Calculations on cubic BaSnO3 [Pm-3m] (+1% biaxial strain in the (111) plane) with PBEsol yield an energy relative to the unstrained cell of 2.595 meV/atom and a mean in-plane stress, positive in tension of 3.042 GPa.

Calculations on YScInN3 [Imm2] (-1.6% biaxial strain in the (001) plane) with PET-OMAD-S (machine-learned potential) yield an energy relative to the unstrained cell of 7.471 meV/atom and a mean in-plane stress, positive in tension of -5.977 GPa.

With PBE+D3(BJ), we obtain for TlSbO2 [P4mm] (-2.25% biaxial strain in the (001) plane) an energy relative to the unstrained cell of 9.953 meV/atom and a mean in-plane stress, positive in tension of -3.757 GPa.

With MACE-MPA-0 (machine-learned potential), we obtain for Fe2CoNiB4 [Pm] (+5.4% shear strain between [001] and [010]) an energy relative to the unstrained cell of 13.20 meV/atom and a shear stress of 9.993 GPa.

With MACE-MPA-0 (machine-learned potential), we obtain for La3FeAl2O9 [P4/mmm] (biaxially strained by -3% in the (001) plane) an energy relative to the unstrained cell of 24.33 meV/atom and a mean in-plane stress, positive in tension of -11.99 GPa.

Calculations on NaGdSSe [R3m] (-3% biaxial strain in the (0001) plane) with MACE-MPA-0 (machine-learned potential) yield an energy relative to the unstrained cell of 13.95 meV/atom and a mean in-plane stress, positive in tension of -3.079 GPa.

With Tersoff (force field), we obtain for wurtzite Si0.5Ge0.5 [P6_3mc] (under uniaxial strain of -2.4% in the [0001] direction) an energy relative to the unstrained cell of 6.427 meV/atom and a uniaxial stress, positive in tension of -4.040 GPa.

With PET-OMat-S (machine-learned potential), we obtain for Ba2CaMoO6 [Fm-3m] (-3% biaxial strain in the (001) plane) an energy relative to the unstrained cell of 22.15 meV/atom and a mean in-plane stress, positive in tension of -8.318 GPa.

With MACE-MPA-0+D3(BJ) (machine-learned potential), we obtain for c-boron nitride (under uniaxial strain of +1.2% in the [110] direction) an energy relative to the unstrained cell of 1.869 meV/atom and a uniaxial stress, positive in tension of 8.548 GPa.

With PET-MAD-S 1.6 (machine-learned potential), we obtain for SnSi5 [P3m1] (biaxially strained by +0.5% in the (0001) plane) an energy relative to the unstrained cell of 0.573 meV/atom and a mean in-plane stress, positive in tension of 0.817 GPa.

With SevenNet-l3i5 (machine-learned potential), we obtain for MnCoNi2 [Pmmm] (ε = -3% along [100], all other strain components zero) an energy relative to the unstrained cell of 10.85 meV/atom and a uniaxial stress, positive in tension of -10.95 GPa.

Calculations on cubic BaZrO3 [Pm-3m] (+2.4% biaxial strain in the (110) plane, other dimensions held) with PBE yield an energy relative to the unstrained cell of 17.91 meV/atom and a mean in-plane stress, positive in tension of 7.628 GPa.

With PBE, we obtain for ordered Si0.125Ge0.875 [Amm2] (+1.2% [100]/[010] shear strain) an energy relative to the unstrained cell of 0.345 meV/atom and a shear stress of 0.398 GPa.

With rev-vdW-DF2, we obtain for PHF2 [P2_12_12_1] (biaxially strained by -1.5% in the (001) plane) an energy relative to the unstrained cell of 0.508 meV/atom and a mean in-plane stress, positive in tension of -0.378 GPa.

With HSE06, we obtain for zinc-blende InAs [F-43m] (-3% biaxial strain in the (001) plane, other dimensions held) (remark: doubtful: it includes the strain energy of another functional's geometry) an energy relative to the unstrained cell of 28.10 meV/atom.

Calculations on ordered Sn0.5Ge0.5S1.5Se0.5 [P1] ((001) in-plane biaxial strain of +3%, no out-of-plane cell relaxation) with rSCAN yield an energy relative to the unstrained cell of 4.546 meV/atom and a mean in-plane stress, positive in tension of 0.862 GPa.

With PET-OMat-S (machine-learned potential), we obtain for Ir4Cd [R-3m] (+1.5% biaxial strain in the (0001) plane, other dimensions held) an energy relative to the unstrained cell of 12.87 meV/atom and a mean in-plane stress, positive in tension of 8.479 GPa.

Calculations on Sc2Ni2SnS [R3m] (+2% biaxial strain in the (0001) plane, other dimensions held) with PET-OMat-S (machine-learned potential) yield an energy relative to the unstrained cell of 9.513 meV/atom and a mean in-plane stress, positive in tension of 4.072 GPa.

With PET-OMat-S+D3(BJ) (machine-learned potential), we obtain for ordered W0.75Mo0.25Se2 [Pmm2] (under uniaxial strain of +3% in the [010] direction) an energy relative to the unstrained cell of 2.704 meV/atom and a uniaxial stress, positive in tension of 1.351 GPa.

With PET-OMat-S (machine-learned potential), we obtain for CuVSSe [Pmm2] (-1% biaxial strain in the (001) plane) an energy relative to the unstrained cell of 0.685 meV/atom and a mean in-plane stress, positive in tension of -0.527 GPa.

Calculations on Fe5Co3 [Cmmm] ((001) in-plane biaxial strain of +1.5%, no out-of-plane cell relaxation) with MEAM (force field) yield an energy relative to the unstrained cell of 6.824 meV/atom and a mean in-plane stress, positive in tension of 6.103 GPa.

With LDA, we obtain for WMoTe4 [P-6m2] (-1% biaxial strain in the (0001) plane) an energy relative to the unstrained cell of 2.732 meV/atom and a mean in-plane stress, positive in tension of -1.773 GPa.

With PET-OMAD-S (machine-learned potential), we obtain for NaLiSbNbS6 [R3] (under uniaxial strain of +1.5% in the [0001] direction) an energy relative to the unstrained cell of 0.459 meV/atom and a uniaxial stress, positive in tension of 0.377 GPa.

With PBEsol, we obtain for ordered YTa0.5Nb0.5O4 [C2] (ε = +2.4% along [100], all other strain components zero) an energy relative to the unstrained cell of 5.140 meV/atom and a uniaxial stress, positive in tension of 5.853 GPa.

With r2SCAN+D3(BJ), we obtain for In6TeSe2S3 [Cm] (-1.2% uniaxial strain along [100]) (remark: doubtful: it includes the strain energy of another functional's geometry) an energy relative to the unstrained cell of 0.408 meV/atom.

Calculations on a two-dimensional structure of Sb2Se2Te (strained -1.5% along both in-plane axes) with PBE yield an energy relative to the unstrained cell of 4.080 meV/atom and a mean in-plane stress, positive in tension of -1.351 N/m.

With PET-OMat-S+D3(BJ) (machine-learned potential), we obtain for Mg2AsCl [R3m] (biaxially strained by -1.5% in the (0001) plane) an energy relative to the unstrained cell of 3.426 meV/atom and a mean in-plane stress, positive in tension of -1.496 GPa.

Calculations on FeSi-type cobalt monosilicide (biaxially strained by +1.5% in the (111) plane) with PET-MAD-S 1.6 (machine-learned potential) yield an energy relative to the unstrained cell of 6.146 meV/atom and a mean in-plane stress, positive in tension of 6.062 GPa.

With PBE, we obtain for GST-225 [Cm] (under uniaxial strain of +3% in the [001] direction) an energy relative to the unstrained cell of 4.050 meV/atom and a uniaxial stress, positive in tension of 1.234 GPa.

With PBE, we obtain for cubic barium titanium oxide (+3.38% [001]/[110] shear strain) an energy relative to the unstrained cell of 5.547 meV/atom and a shear stress of 4.058 GPa.

Calculations on PbZnO2 [P4mm] (under uniaxial strain of -1.2% in the [110] direction) with LDA (remark: doubtful: it includes the strain energy of another functional's geometry) yield an energy relative to the unstrained cell of -3.514 meV/atom.

With SevenNet-0 (machine-learned potential), we obtain for Si2GeSn [Cm] (-1% biaxial strain in the (001) plane) an energy relative to the unstrained cell of 1.477 meV/atom and a mean in-plane stress, positive in tension of -0.975 GPa.